DFT results

## one Au atom on free-standing monolayer 1H-WSe2 with two neighbouring Se vacancies in the upper face
HSE06+rVV10 on r2SCAN+rVV10 geometries results
remark: not checked against measurements
energy barrier for penetration through the sheet from above, measured from the landing site: 4.76 eV
penetration barrier from below, relative to the landing site: 2.28 eV

## single Re atom on freestanding graphene with a H-terminated four-atom hole (one C and its three neighbours), one H on each of 6 rim atoms
rev-vdW-DF2 on r2SCAN+rVV10 geometries results
remark: not checked against measurements; a trap on the path costs more to leave; assumes that the spin changes freely; leaving the opening costs more
energy barrier for passing through the monolayer from the landing site: 0.36 eV

## one Cu atom on free-standing monolayer GaSe with one Se vacancy in the upper face
r2SCAN+rVV10 results
remark: not checked against measurements; a trap on the path costs more to leave; from below, a trap on the path costs more to leave; leaving the opening costs more
energy barrier for penetration through the sheet from above, measured from the landing site: 1.34 eV
penetration barrier from below, relative to the landing site: 0.13 eV

## single Zr atom on unsupported 1H-phase WS2 monolayer with a W vacancy and three of the S atoms bonded to it also missing, cut from the upper face
r2SCAN+rVV10 results
remark: not checked against measurements; the atom falls into the opening, which then holds it; a hop in from further out wasn't calculated; leaving the opening costs more
energy barrier for penetration through the sheet from above, measured from the landing site: 0.00 eV
penetration barrier from below, relative to the landing site: 0.00 eV

## one manganese atom on an unsupported 1T-PtS2 monolayer with two sulfur vacancies, one on each side, at the closest possible distance
rev-vdW-DF2 on r2SCAN+rVV10 geometries results
remark: not checked against measurements; the empty opening is metastable; a trap on the path costs more to leave; leaving the opening costs more
energy barrier for passing through the monolayer from the landing site: 0.80 eV

## Fe adatom on a free-standing 1T-ZrS2 monolayer containing a single top-layer S vacancy
r2SCAN+rVV10 results
remark: not checked against measurements
energy barrier for penetration through the sheet from above, measured from the landing site: 1.35 eV
penetration barrier from below, relative to the landing site: 2.01 eV

## one Sn atom on free-standing graphene with a trivacancy
RPBE on r2SCAN+rVV10 geometries results
remark: not checked against measurements; leaving the opening costs more
energy barrier for passing through the monolayer from the landing site: 1.14 eV

## Li adatom on a free-standing 1T-HfSe2 monolayer containing a single top-layer Se vacancy
r2SCAN+rVV10 results
remark: not checked against measurements; may not be converged; a trap on the path costs more to leave
energy barrier for penetration through the sheet from above, measured from the landing site: 1.49 eV
penetration barrier from below, relative to the landing site: 1.76 eV

## single Cs atom on unsupported 1H-phase MoS2 monolayer with one Mo atom removed
RPBE on r2SCAN+rVV10 geometries results
remark: not checked against measurements
energy barrier for passing through the monolayer from the landing site: 6.06 eV

## one Pt atom on free-standing monolayer 1H-MoSe2 with two Se vacancies, one in each face and as close as they can be
RPBE on r2SCAN+rVV10 geometries results
remark: not checked against measurements; the top is a crossing of two electronic states; leaving the opening costs more
energy barrier for passing through the monolayer from the landing site: 1.70 eV

## one Ir atom on defect-free freestanding single-layer GaS
rev-vdW-DF2 on r2SCAN+rVV10 geometries results
remark: not checked against measurements; a trap on the path costs more to leave
energy barrier for passing through the monolayer from the landing site: 0.41 eV

## Cs adatom on free-standing graphene with a F-passivated six-atom pore (one ring missing), one F on each of the 6 rim atoms
r2SCAN+rVV10 results
remark: not checked against measurements
energy barrier for passing through the monolayer from the landing site: 3.52 eV